At the ωB97M-V//r²SCAN+rVV10 level, CF2 adsorbed on the clean m-ZrO2(001) surface (molecular adsorption, coverage 0.93 nm⁻²) (remark: not checked against measurements; the surface is metastable, as it has a lower form; at best metastable, as a reacted form is lower in r2SCAN+rVV10; a bond of the surface opens) shows an E_ads (negative for stable adsorption) of -0.84 eV. According to optB88-vdW//rev-vdW-DF2, O2 adsorbate on Ru(10-15) predosed with 2.2 tmm per square nanometre (1.35 nm² cell, tmm: trimethylenemethane) (remark: the same calculation in rev-vdW-DF2 missed its lab check on clean surfaces; the layer rearranges into a lower form than its reference; an adsorbed state may be short-lived; it may split as it lands; the search may have missed a lower arrangement of the layer) has an adsorption energy (negative values indicate binding) of -3.07 eV. According to r²SCAN+rVV10//rev-vdW-DF2, adsorbed CH3F on Rh(100) (remark: the same calculation in rev-vdW-DF2 missed its lab check) has an adsorption energy (negative values indicate binding) of -0.36 eV and a formation energy E_f with respect to gaseous CH4, HF and H2 of 0.84 eV. At the rev-vdW-DF2 level, Si3H8 on Co/Si-terminated CoSi(100) with preadsorbed Cp (1.9 nm⁻²) (slab area 1.56 × 10⁻¹⁴ cm² per cell) (remark: this method missed its lab check on clean surfaces; an adsorbate has partly split; an adsorbed state may be short-lived; it may split as it lands) shows an adsorption energy (negative values indicate binding) of -3.12 eV. According to r²SCAN+rVV10//rev-vdW-DF2, CH3 on acac-precovered Mo(321) (1.8 acac/nm²) (1.67 nm² cell, acac: acetylacetonate) (remark: the same calculation in rev-vdW-DF2 missed its lab check on clean surfaces; the layer has a lower arrangement that the search missed) has an adsorption energy (negative values indicate binding) of -2.80 eV. At the HSE06-D3//r²SCAN+rVV10 level, EtOH adsorbed on AlN(0001), with OH on three in four of the top Al atoms and H2O on the rest (coverage 1.00 per nm², intact) (remark: not checked against measurements; the slab has an unscreened polarization field; the surface is metastable, as it has a lower form) shows an E_ads (negative for stable adsorption) of -0.80 eV. According to RPBE//rev-vdW-DF2, Al(C2H5)2(CH3O) on Al-terminated ZrAl3(110) with the ZrAl₃-type (D0₂₃) structure (remark: the same calculation in rev-vdW-DF2 missed its lab check; some starts fell apart, so it may be short-lived) has an adsorption energy (negative values indicate binding) of -0.85 eV and an E_form using solid Al and CH4, H2O and H2 gases as references of 3.02 eV. At the RPBE-D3//r²SCAN+rVV10 level, MgCp2 adsorbed on Ge(100)-(2×1), with one OH and one H on each dimer, and every OH on the same side of the row (molecular adsorption, coverage 0.78 nm⁻²) (remark: not checked against measurements; partly dissociated, with a bond stretched by over 18%) shows an E_ads (negative for stable adsorption) of -0.90 eV. At the HSE06-D3//r²SCAN+rVV10 level, dicobalt hexacarbonyl tert-butylacetylene adsorbed on GaN(0001), with OH on three in four of the top Ga atoms and H2O on the rest (molecular adsorption, coverage 0.95 nm⁻²) (remark: not checked against measurements; the slab has an unscreened polarization field; the surface is metastable, as it has a lower form) shows an E_ads (negative for stable adsorption) of -0.96 eV. According to HSE06-D3//r²SCAN+rVV10, Ru(EtCp)2 adsorbed on bare monoclinic HfO2(001) (coverage 0.95 per nm², intact) (remark: not checked against measurements; partly dissociated, with a bond stretched by over 18%; the surface is metastable, as it has a lower form; a bond of the surface opens) has an E_ads (negative for stable adsorption) of -1.56 eV. At the r²SCAN+rVV10//rev-vdW-DF2 level, Al(N(CH3)2)3 adsorbed on Al/Sc-terminated Al3Sc(111) precovered with 5.4 I per nm² (2.03 nm² cell) (remark: the same calculation in rev-vdW-DF2 missed its lab check on clean surfaces; the surface itself rearranges) shows an adsorption energy (negative values indicate binding) of -0.88 eV. According to optB88-vdW//rev-vdW-DF2, cyclo[CH(SiI3)CHCHCHCH] adsorbed on Si-terminated HfSi(210) (axes b < c < a) (remark: the same calculation in rev-vdW-DF2 missed its lab check) has an adsorption energy (negative values indicate binding) of -2.69 eV and an E_form using HI, SiH4, CH4 and H2 gases as references of 1.03 eV.